{"formula": "Hf₂ZrTiS₄Se₄", "sg": "C2/m, monoclinic", "xc": "HSE06+D3(BJ)", "remark": "doubtful: the cell and its end members may not have kept one structure", "formation energy referenced to the P2/m phases of HfZrS₂Se₂ and HfTiS₂Se₂ [meV atom⁻¹]": 5.880}